With r2SCAN meta-GGA, we obtain for Na3Tl2US6 in No. 12 a net magnetic moment of 0.08 μB per atom. With r²SCAN+U, we obtain for LiMnV(PO4)2F2 in No. 1 a net magnetic moment of 0.00 μB per atom. With r2SCAN meta-GGA, we obtain for fluorite plutonium(IV) oxide a net magnetic moment of 0.00 μB per atom. With r2SCAN meta-GGA, we obtain for Sc3Ni8Cu in No. 160 a net magnetic moment of 0.00 μB per atom. With r2SCAN meta-GGA, we obtain for Li2UTi2S6 in No. 12 a net magnetic moment of 0.36 μB per atom. Calculations on Mn3Se4 in No. 2 with r2SCAN meta-GGA yield a net magnetic moment of 0.00 μB per atom. Calculations on Ti2MnSi2 in No. 127 with r2SCAN meta-GGA yield a net magnetic moment of 0.43 μB per atom. Calculations on Sr3CaMn2FeO10 in I4mm with r²SCAN+U yield a net magnetic moment of 0.59 μB per atom. With r2SCAN meta-GGA, we obtain for W3CrB4 in Imm2 a net magnetic moment of 0.00 μB per atom. With r²SCAN+U+rVV10, we obtain for CoSO4·4H2O in No. 14 a net magnetic moment of 0.00 μB per atom. With r²SCAN+rVV10, we obtain for OsOBr2 in No. 71 a net magnetic moment of 0.00 μB per atom. With r2SCAN meta-GGA, we obtain for BaBeUS4 in No. 11 a net magnetic moment of 0.29 μB per atom. With r2SCAN meta-GGA, we obtain for La5Cu5O13 in No. 83 a net magnetic moment of 0.00 μB per atom. Calculations on TiTa2Te6 in No. 12 with r²SCAN+rVV10 yield a net magnetic moment of 0.00 μB per atom. Calculations on Ag2CuAuF6 in No. 2 with r2SCAN meta-GGA yield a net magnetic moment of 0.00 μB per atom. With r²SCAN+U, we obtain for AcMnTeO6 in No. 9 a net magnetic moment of 0.44 μB per atom.